DFT results

At the GGA-PBEsol level, the U-Ru-Ga compound U2RuGa8 [P4/mmm] (uniaxially strained by +1.6% along [001]) (remark: not the ground state) shows a density of states within about 0.4 eV of the Fermi energy of 1.177 states/eV per atom, a spin polarization P close to the Fermi level of 35.87 %, a strain energy Es of 1.691 meV atom⁻¹ and a uniaxial stress (tension positive) of 1.998 GPa.
According to mTASK, the Mn-Cu-Au compound Mn2CuAu3 [Cmmm] (+3.6% shear deformation between [001] and [100]) has a density of states within about 0.4 eV of the Fermi energy of 0.298 states/eV per atom and a largest atomic spin magnetic moment of 4.431 μ_B.
At the HSE12s+SOC level, HfTi2Si3 (hafnium titanium silicide) [C2/c] shows a density of states within about 0.4 eV of the Fermi energy of 0.309 states/eV per atom.
At the r²SCAN level, TcPdO4 [P21/c] (-1.5% biaxial strain in the (001) plane) shows a density of states within about 0.4 eV of the Fermi energy of 0.479 states/eV per atom, a strain energy Es of 4.679 meV atom⁻¹ and a half-trace of the in-plane stress tensor (compression negative) of -4.356 GPa.
According to r²SCAN, the Ti-In compound Ti5In3 [P6_3/mcm] has a density of states within about 0.4 eV of the Fermi energy of 1.071 states/eV per atom.
According to BEEF-vdW, the Sr-V-Al compound SrV2Al9 [P6/mmm] has a density of states within about 0.4 eV of the Fermi energy of 0.527 states/eV per atom.
According to GGA-PBEsol, Co2 Ge4 Ni2 Ti3 Zr1 [Pm] (external pressure of 6 GPa) has a density of states within about 0.4 eV of the Fermi energy of 0.723 states/eV per atom.
According to r²SCAN+D3(BJ), C28H15N5 [P-1] (external pressure of 2 GPa) (remark: doubtful: the cell isn't fully relaxed) has a density of states within about 0.4 eV of the Fermi energy of 0.091 states/eV per atom.
At the r²SCAN level, TaTi2O6 [P-31m] (P-31m order with 67% unlike pairs) shows a density of states within about 0.4 eV of the Fermi energy of 0.429 states/eV per atom, a spin polarization P close to the Fermi level of 67.27 % and a largest atomic spin magnetic moment of 0.411 μ_B.
According to GGA-PBEsol, the Hf-Ga compound Hf5Ga3 [P6_3/mcm] (in the Y5Ga3 lattice) has a density of states within about 0.4 eV of the Fermi energy of 0.897 states/eV per atom.
At the vdW-DF-cx level, the Ta-Nb compound Ta8Nb3 [C2/m] (-3% (001) biaxial strain) shows a density of states within about 0.4 eV of the Fermi energy of 1.328 states/eV per atom.
According to v2-sregTM, the Ti-Mo-Fe compound Ti5MoFe6 [Immm] has a density of states within about 0.4 eV of the Fermi energy of 0.699 states/eV per atom, a spin polarization P close to the Fermi level of 49.80 % and a largest atomic spin magnetic moment of 0.809 μ_B.